We ran r2SCAN meta-GGA on a (110)-oriented Ni₂GeSi surface [Pmm2] (4.6 Å thick layer) and found that its electron work function is 4.8 eV.
When a (0001)-oriented surface of Li-Sn compound Li₅Sn₂ [R3̄m] (19.8 Å thick layer) is calculated with PBE+SOC, the electron work function is 3.5 eV.
We ran MS2 on a film with its surfaces parallel to the (0001) planes of zinc metal (approximately 7 Å thick, with Hg on the outermost Zn sites) and found that its electron work function is 3.7 eV.
We ran r²SCAN+D3(BJ) on a (10-10) film of ScCuSi (about 11 Å thick (on the ordered crystal's own axes), with Cd for the outermost Sc) and found that its electron work function is 4.5 eV.
When a film with its surfaces parallel to the (010) planes of palladium nickel silicide (PdNiSi₂) (~12 Å thick, indexed on the ordered crystal's axes, outermost Pd replaced by Pt) is calculated with DFT (PBEsol), the electron work function is 4.8 eV.
When a (100)-oriented surface of titanium nickel silicide (TiNiSi₂) [Pmn2₁] (7.6 Å thick layer) is calculated with WC, the electron work function is 4.4 eV.
When the (11-20) surface of PtSeTe [P3m1] (9.8 Å film) is calculated with r2SCAN meta-GGA, the electron work function is 4.8 eV.
We ran DFT-LDA on the (100) surface of ZrTiSi2 [Pmn21] (5.5 Å film) and found that its electron work function is 4.1 eV.
When a (110)-oriented surface of manganese nickel arsenide (MnNiAs) [F4̄3m] (4.0 Å thick layer) is calculated with DFT-LDA, the electron work function is 4.4 eV.
When a sheet of NiP2SnSe6 [C2] (2 layers) is calculated with DFT (PBEsol), the electron work function is 4.9 eV.
We ran r2SCAN meta-GGA on a (010)-oriented surface of titanium vanadium silicide (TiVSi₄) [Amm2] (5.2 Å thick layer) and found that its electron work function is 4.6 eV.
We ran DFT (PBEsol) on a (112̄0)-oriented titanium monoaluminide surface [P6̄m2] (4.3 Å thick layer) and found that its electron work function is 3.8 eV.
When a two-dimensional structure of molybdenum tin telluride (Mo₃SnTe₈) [Pm] (1-layer slab) is calculated with r²SCAN+rVV10 (remark: doubtful), the electron work function is 4.7 eV.
We ran DFT (PBEsol) on the (100) surface of Fe4Ni [C2/m] (11.5 Å film) and found that its electron work function is 4.2 eV.
We ran r2SCAN meta-GGA on a (112̄0)-oriented surface of Pd-Au compound PdAu [R3̄m] (8.5 Å thick layer) and found that its electron work function is 5.0 eV.
We ran DFT-LDA on a film with its surfaces parallel to the (0001) planes of Co-Cu compound CoCu₂ (~13 Å slab cut parallel to {111} of the cubic parent structure, with Ag occupying the outermost Cu sites) and found that its electron work function is 5.3 eV.
We ran DFT (PBE) on a (111) film of MgZr3 (about 10 Å thick) and found that its electron work function is 4.0 eV.
We ran r2SCAN meta-GGA on a (110)-oriented surface of Mg-Ni-Ga compound MgNi₂Ga [Fm3̄m] (6.2 Å thick layer) and found that its electron work function is 4.4 eV.
When a (101̄0)-oriented Hf₂CO surface [R3̄m] (3.7 Å thick layer) is calculated with r2SCAN meta-GGA, the electron work function is 3.9 eV.
We ran r2SCAN meta-GGA on a (100)-oriented surface of Zr-Ga compound Zr₃Ga₂ [P4/mbm] (7.3 Å thick layer) and found that its electron work function is 3.8 eV.
We ran DFT (PBEsol) on the (100) surface of C54 TiGe2 [Fddd] (11.2 Å film) and found that its electron work function is 4.1 eV.
We ran rev-vdW-DF2 on a (010)-oriented Zr₂SiGe surface [P2₁/m] (3.9 Å thick layer) and found that its electron work function is 4.1 eV.
When a two-dimensional structure of tantalum tin selenide (TaSnSe₄) [P2/m] (2-layer stack) is calculated with DFT-LDA, the electron work function is 5.6 eV.
When a two-dimensional structure of B₂CTe [R3m] (2-layer stack) is calculated with rVV10 (remark: doubtful), the electron work function is 4.4 eV.
We ran DFT (PBEsol) on a (101̄0)-oriented surface of Mg-Co compound MgCo₂ [P6₃/mmc] (4.1 Å thick layer) and found that its electron work function is 3.8 eV.
We ran DFT-LDA on a (101̄0)-oriented surface of Mg-Y-Tl compound MgYTl [P6̄2m] (19.6 Å thick layer) and found that its electron work function is 3.2 eV.
When a (100)-oriented surface of Co-Pd compound Co₆Pd [C2/m] (11.7 Å thick layer) is calculated with PW91, the electron work function is 4.1 eV.
We ran DFT (PBEsol) on the (010) surface of GaBAl2As2Sb2 [Cm] (6.0 Å film) and found that its electron work function is 5.1 eV.
We ran DFT (PBEsol) on a (100)-oriented surface of tantalum molybdenum nitride (TaMoN) [P4/nmm] (6.2 Å thick layer) and found that its electron work function is 3.9 eV.
When a (112̄0)-oriented surface of tantalum lead selenide (TaPbSe₂) [P6̄m2] (5.2 Å thick layer) is calculated with DFT (PBE), the electron work function is 4.4 eV.
We ran DFT-LDA on a (110)-oriented surface of Mn-Fe-Ni compound MnFeNi₂ [Pmmm] (8.0 Å thick layer) (remark: not the ground state) and found that its electron work function is 4.8 eV.
When a (110)-oriented zinc-blende TlBi surface (19.4 Å thick layer) is calculated with r²SCAN+SOC, the electron work function is 4.0 eV.